wurtzite AlN, $\mathrm{S_{N}}$–$\mathrm{V_{N}}$ complex, charge +1, spin 1/2, about C1 symmetry, nucleus: Al with 3 N at 1.87 to 1.89 Å, 3.12 Å from the atom with the most spin by r2SCAN on HSE06 geometries (remark: the isotropic part lacks core polarization) => a$_{iso}$(²⁷Al) 169 MHz, ²⁷Al dipolar hyperfine coupling b (A$_∥$ = a$_{iso}$ + 2b) 13.7 MHz